Computed values

amorphous HfO2 with 6.7 OH per nm², surface O atom (bonded to Hf, and to Nb of the adsorbate; accepting an H bond from O; level with the adsorbate-free surface's top heavy atom) beside intact adsorbed NbCl5, coverage 0.84 per nm² by r2SCAN+rVV10 (remark: one small patch, and a learned potential made the glass; a bond of the surface opens) -> bond distance R(O–Hf) 2.10 Å, d(O–Nb_ads) 1.87 Å, acceptor···H separation in the H bond accepted from O–H 1.48 Å